DFT results

derived from HSE06, and from the study of doping limits (r2SCAN+rVV10, against HSE06's band edges) run on Ge₂MgNaScSe₆ [P312] finished: energy difference between the n-type and p-type doping limits = 0.38 eV